First-principles data

Within LAK on r²SCAN geometries, an O atom (bonded to 3 In at 2.05 to 2.12 Å) in InGaZnO4 in a low-density amorphous state at 5.24 g/cm³ (melt-quench model no. 5, without defects) (remark: such values missed their lab check; a learned potential made the glass) is found to have a quadrupole coupling C_Q of ¹⁷O of 2.47 MHz.